Computed values

Calculations on Sr₂PtO₄ (No. 64) with HSE06 yield a calculated direct gap E_g^dir of 1.59 eV, a calculated SOC-corrected band gap of 1.55 eV and a calculated direct band gap with SOC of 1.55 eV.

Calculations on RbLiSO₄ (No. 14) with HSE06 yield a calculated direct gap E_g^dir of 7.23 eV and a calculated SOC-corrected band gap of 7.22 eV.

With HSE06, we obtain for CmHO (F-43m) a calculated direct gap E_g^dir of 4.02 eV and a calculated SOC-corrected band gap of 3.38 eV.

With GW (G₀W₀@r²SCAN), we obtain for inverse spinel Zn₂SnO₄ (No. 74) a calculated direct gap E_g^dir of 3.26 eV, a quasiparticle weight at the valence band maximum of 0.77, a quasi-particle pole strength at the conduction band bottom of 0.83, a calculated SOC-corrected band gap of 3.23 eV and a calculated direct band gap with SOC of 3.26 eV.

Calculations on alpha-CaAlF₅ with GW (G₀W₀@r²SCAN) yield a calculated direct gap E_g^dir of 12.42 eV, a quasiparticle weight at the valence band maximum of 0.83 and a quasi-particle pole strength at the conduction band bottom of 0.91.

Calculations on TlTaWO₆ (No. 46) with HSE06 yield a calculated direct gap E_g^dir of 4.71 eV, a calculated SOC-corrected band gap of 4.56 eV and a calculated direct band gap with SOC of 4.59 eV.

With r²SCAN+U, we obtain for LiMgCoF₆ (No. 102) a calculated direct gap E_g^dir of 2.65 eV.

With HSE06, we obtain for PbBiPuO6 (P-31c) a calculated direct gap E_g^dir of 2.49 eV.

With GW (G₀W₀@r²SCAN), we obtain for YBO3 (Cmcm) a calculated direct gap E_g^dir of 8.27 eV, a quasiparticle weight at the valence band maximum of 0.80, a quasi-particle pole strength at the conduction band bottom of 0.84, a calculated SOC-corrected band gap of 8.24 eV and a calculated direct band gap with SOC of 8.27 eV.

With HSE06, we obtain for Hg2ZrS2 (P-3m1) a calculated direct gap E_g^dir of 0.49 eV, a calculated SOC-corrected band gap of 0.34 eV and a calculated direct band gap with SOC of 0.48 eV.

Calculations on C₁₄H₁₆N₂O (No. 2) with r²SCAN+rVV10 yield a calculated direct gap E_g^dir of 2.54 eV.

Calculations on BaTb₂Te₄ (No. 62) with HSE06 (remark: 4f levels left out) yield a calculated direct gap E_g^dir of 1.34 eV, a calculated SOC-corrected band gap of 1.12 eV and a calculated direct band gap with SOC of 1.12 eV.

Calculations on C₁₀H₆N₄O₄ (No. 14) with HSE06 yield a calculated direct gap E_g^dir of 3.09 eV and a calculated SOC-corrected band gap of 3.09 eV.

With HSE06, we obtain for Cs₂LaPrS₄ (No. 10) (remark: 4f levels left out) a calculated direct gap E_g^dir of 3.15 eV.

With HSE06, we obtain for Na₂CdMnBr₆ (No. 146) a calculated direct gap E_g^dir of 3.49 eV.

With HSE06, we obtain for CePH (No. 194) a calculated direct gap E_g^dir of 0.85 eV and a calculated SOC-corrected band gap of 0.84 eV.

With HSE06, we obtain for Ca₃UNp₂N₆ (No. 12) a calculated direct gap E_g^dir of 0.29 eV.

Calculations on PdIrVO₆ (No. 163) with HSE06 yield a calculated direct gap E_g^dir of 0.82 eV, a calculated SOC-corrected band gap of 0.55 eV and a calculated direct band gap with SOC of 0.66 eV.

With HSE06, we obtain for C₂H₃N₃OS (No. 2) a calculated direct gap E_g^dir of 4.45 eV and a calculated SOC-corrected band gap of 4.45 eV.

With HSE06, we obtain for Cs2NaPuBr6 (Fm-3m) a calculated direct gap E_g^dir of 3.56 eV.

With HSE06, we obtain for Hf3SiO8 (I-42m) a calculated direct gap E_g^dir of 6.57 eV, a calculated SOC-corrected band gap of 6.31 eV and a calculated direct band gap with SOC of 6.53 eV.

Calculations on CsBeVTe₃ (No. 11) with HSE06 yield a calculated direct gap E_g^dir of 0.39 eV.

With r²SCAN+rVV10, we obtain for Rb₃AsS₄ (No. 217) a calculated direct gap E_g^dir of 2.50 eV.

Calculations on NaInSe₂ (No. 166) with HSE06 yield a calculated direct gap E_g^dir of 2.11 eV and a calculated SOC-corrected band gap of 1.80 eV.